Simulation summary

When PbS (Fm-3m) (on the lattice of PbSe) is calculated with DFT-PBEsol, the mean nearest-neighbour (NN) spacing is 3.052 Å and the average of the 6 shortest interatomic distances from the S site is 3.052 Å. When calcite (calcium carbonate) (uniaxial [0001] strain of +3%) is calculated with DFT-r2SCAN, the calculated E_gap is 5.67 eV. When Heusler HfNi2Al (keeping the HfNi2Ga lattice) is calculated with WC, the magnetic moment per atom is 0.00 μB/atom. We ran DFT-PBEsol on B2 ScCu (Pm-3m) (remark: without LO-TO splitting) and found that its maximum zone-center phonon frequency (no LO-TO splitting) is 194 cm-1.